First-principles data

- BiMg₃Sb₅ in I2₁2₁2₁: perturbation theory (r²SCAN) high-frequency dielectric constant used as input to AMSET 14.8
- Cd₂RaSb₂ in Pnma, temperature: 600, bands: hse06, carriers: electrons, doping: 19: perturbation theory (r²SCAN) high-frequency dielectric constant used as input to AMSET 14.5
- CdAg₂GeS₄ in Pna2₁: perturbation theory (r²SCAN) high-frequency dielectric constant used as input to AMSET 6.3
- 2H-molybdenum ditelluride in P6₃/mmc: perturbation theory (r²SCAN) high-frequency dielectric constant used as input to AMSET 15.3
- PdSiSe in Pca2₁, temperature: 900, bands: hse06, carriers: holes, doping: 19: perturbation theory (r²SCAN) high-frequency dielectric constant used as input to AMSET 21.6
- Pb₄SrSe₅ in I4/m, temperature: 600, bands: hse06, carriers: holes, doping: 19: perturbation theory (r²SCAN) high-frequency dielectric constant used as input to AMSET 12.9
- InLiSb₄ in Pnma, temperature: 600, bands: hse06, carriers: electrons, doping: 19: perturbation theory (r²SCAN) high-frequency dielectric constant used as input to AMSET 13.9
- cubic barium stannate: perturbation theory (r²SCAN) high-frequency dielectric constant used as input to AMSET 4.3
- ordered GeSe₀.₅S₀.₅ in R3m, temperature: 600, bands: hse06, carriers: holes, doping: 19: perturbation theory (r²SCAN) high-frequency dielectric constant used as input to AMSET 13.6
- CdSiSb₂ in I4̄2d, temperature: 600, bands: hse06, carriers: electrons, doping: 19: perturbation theory (r²SCAN) high-frequency dielectric constant used as input to AMSET 14.8
- AlAuGeSe₄ in I4̄, temperature: 600, bands: hse06, carriers: holes, doping: 19: perturbation theory (r²SCAN) high-frequency dielectric constant used as input to AMSET 8.6
- 2H-indium monoselenide in P6₃/mmc: perturbation theory (r²SCAN) high-frequency dielectric constant used as input to AMSET 7.1
- Cd₂BaSb₂ in Pnma, temperature: 600, bands: hse06, carriers: electrons, doping: 19: perturbation theory (r²SCAN) high-frequency dielectric constant used as input to AMSET 14.9
- BiGa2Ge4SbTe12 in P1, temperature: 600, bands: hse06, carriers: holes, doping: 19: perturbation theory (r²SCAN) high-frequency dielectric constant used as input to AMSET 16.5
- Ta₂Au₃Cu₃Se₈ in R3m, temperature: 600, bands: hse06, carriers: holes, doping: 19: perturbation theory (r²SCAN) high-frequency dielectric constant used as input to AMSET 7.0
- Li3BaYMg2Sb4 in P3m1, temperature: 600, bands: hse06, carriers: electrons, doping: 19: perturbation theory (r²SCAN) high-frequency dielectric constant used as input to AMSET 10.5
- Ni₃Na₂O₇ in P1̄, temperature: 600, bands: hse06, carriers: holes, doping: 19: perturbation theory (r²SCAN+U) high-frequency dielectric constant used as input to AMSET 7.0
- BaLaThCu3Sb4 in Cc, temperature: 300, bands: hse06, carriers: holes, doping: 19: perturbation theory (r²SCAN) high-frequency dielectric constant used as input to AMSET 22.0
- HgCd2ZnSb4 in Pc: perturbation theory (r²SCAN) high-frequency dielectric constant used as input to AMSET 24.5
- strontium germanate in Pm3̄m, temperature: 300, bands: hse06, carriers: electrons, doping: 19: perturbation theory (r²SCAN) high-frequency dielectric constant used as input to AMSET 4.3
- LiTiRhSi in F-43m, temperature: 900, bands: hse06, carriers: holes, doping: 19: perturbation theory (r²SCAN) high-frequency dielectric constant used as input to AMSET 17.8
- Zn2Sb3As in P21/c, temperature: 600, bands: hse06, carriers: holes, doping: 19: perturbation theory (r²SCAN) high-frequency dielectric constant used as input to AMSET 14.2
- Pt₄SrAs₆ in R3̄, temperature: 600, bands: hse06, carriers: electrons, doping: 19: perturbation theory (r²SCAN) high-frequency dielectric constant used as input to AMSET 18.9
- BiBaNa in P6̄2m: perturbation theory (r²SCAN) high-frequency dielectric constant used as input to AMSET 9.5
- Na2In2Bi2Sb5As in P21/m, temperature: 600, bands: hse06, carriers: electrons, doping: 19: perturbation theory (r²SCAN) high-frequency dielectric constant used as input to AMSET 13.7
- Mo₃Zn₂O₈ in P6₃mc: perturbation theory (r²SCAN+U) high-frequency dielectric constant used as input to AMSET 6.2
- Al₂Ga₂Au₃CuTe₈ in P4̄, temperature: 600, bands: hse06, carriers: holes, doping: 19: perturbation theory (r²SCAN) high-frequency dielectric constant used as input to AMSET 11.9
- LN-type zinc metastannate, temperature: 300, bands: hse06, carriers: electrons, doping: 19: perturbation theory (r²SCAN) high-frequency dielectric constant used as input to AMSET 4.3
- Sr2HgAs2 in Cmc21: perturbation theory (r²SCAN) high-frequency dielectric constant used as input to AMSET 10.9
- tungsten diselenide in P6₃/mmc, temperature: 600, bands: hse06, carriers: holes, doping: 19: perturbation theory (r²SCAN) high-frequency dielectric constant used as input to AMSET 11.7
- WNbCsTe₄ in Pbcm, temperature: 600, bands: hse06, carriers: holes, doping: 19: perturbation theory (r²SCAN) high-frequency dielectric constant used as input to AMSET 10.7
- WInO₄ in C2/m, temperature: 600, bands: hse06, carriers: holes, doping: 19: perturbation theory (r²SCAN+U) high-frequency dielectric constant used as input to AMSET 5.9